First-principles data

Within r2SCAN, C8 La1(10-11) surface (P6/mmm, #191) (t_film = 12.7 Å) is found to have a mean distance to the nearest neighbour of 1.551 Å, a distance between the film's outermost nuclei of 10.50 Å and a shortest distance between two atoms of 1.418 Å.

Within PBEsol, a (100) film of CaPdNiP2 (about 8 Å thick, with La for the outermost Ca) is found to have a mean distance to the nearest neighbour of 2.394 Å, a height between the outermost atoms of 6.161 Å and a distance from a replaced site to the nearest atom of the rest of the film of 2.996 Å.

The (001) surface of MgGeN2 (P21/c) (8.3 Å film) was studied in HSE06, where its mean distance to the nearest neighbour equals 1.841 Å, its distance between the film's outermost nuclei equals 6.606 Å and its shortest distance between two atoms equals 1.747 Å.

As1 Mn2 V1(110) surface (Fm-3m, #225) (t_film = 8.0 Å) was studied in PBEsol (remark: doubtful), where its mean distance to the nearest neighbour equals 2.385 Å, its distance between the film's outermost nuclei equals 6.390 Å and its shortest distance between two atoms equals 2.355 Å.

Within PBEsol, a (10-10) film of Ge1 Mn2 (~14 Å thick, outermost Mn replaced by Ti) is found to have a mean distance to the nearest neighbour of 2.423 Å, a height between the outermost atoms of 13.30 Å and a distance from a replaced site to the nearest atom of the rest of the film of 2.488 Å.

The (100) surface of CuBiS2 (Fdd2) (5.7 Å film) was studied in PBEsol, where its mean distance to the nearest neighbour equals 2.345 Å, its distance between the film's outermost nuclei equals 3.995 Å and its shortest distance between two atoms equals 2.230 Å.

The (001) surface of BaCaPb (Pnma) (9.6 Å film) was studied in r2SCAN, where its mean distance to the nearest neighbour equals 3.307 Å, its distance between the film's outermost nuclei equals 8.435 Å and its shortest distance between two atoms equals 3.184 Å.

The (110) surface of HfZr4Zn (P4/mmm) (8.9 Å film) was studied in r2SCAN, where its mean distance to the nearest neighbour equals 2.942 Å, its distance between the film's outermost nuclei equals 7.035 Å and its shortest distance between two atoms equals 2.846 Å.

N3 Ru1 Ta2(10-10) surface (P-62m, #189) (t_film = 8.9 Å) was studied in r2SCAN, where its mean distance to the nearest neighbour equals 2.016 Å, its distance between the film's outermost nuclei equals 8.136 Å and its shortest distance between two atoms equals 1.942 Å.

Co1 Pt3(110) surface (P4/mmm, #123) (t_film = 5.8 Å) was studied in r2SCAN, where its mean distance to the nearest neighbour equals 2.628 Å, its distance between the film's outermost nuclei equals 3.838 Å and its shortest distance between two atoms equals 2.559 Å.

A sheet of In2 Se1 Te1 (Cm, #8) (4L) was studied in HSE06+D3, where its mean distance to the nearest neighbour equals 2.722 Å, its height between the outermost atoms equals 19.30 Å and its mean spacing of the layers equals 5.290 Å.

Al2 Rh2 Sr1(100) surface (P4/nmm, #129) (t_film = 4.3 Å) was studied in r2SCAN, where its mean distance to the nearest neighbour equals 2.529 Å, its distance between the film's outermost nuclei equals 3.857 Å and its shortest distance between two atoms equals 2.445 Å.

La1 Rh1 Sn3(100) surface (I4mm, #107) (t_film = 7.1 Å) was studied in r2SCAN, where its mean distance to the nearest neighbour equals 2.738 Å, its distance between the film's outermost nuclei equals 5.087 Å and its shortest distance between two atoms equals 2.510 Å.

The (110) surface of La2AuGe (Fm-3m) (7.9 Å film) was studied in r2SCAN, where its mean distance to the nearest neighbour equals 3.191 Å, its distance between the film's outermost nuclei equals 5.361 Å and its shortest distance between two atoms equals 3.114 Å.

Within PBEsol, a (001) film of Ta10Nb (about 7 Å thick ({510} on the underlying cubic axes), with V for the outermost Ta) is found to have a mean distance to the nearest neighbour of 2.661 Å, a height between the outermost atoms of 5.754 Å and a distance from a replaced site to the nearest atom of the rest of the film of 2.585 Å.

The (100) surface of Cs2IrFCl5 (I4mm) (14.2 Å film) was studied in r2SCAN, where its mean distance to the nearest neighbour equals 2.490 Å, its distance between the film's outermost nuclei equals 13.88 Å and its shortest distance between two atoms equals 1.949 Å.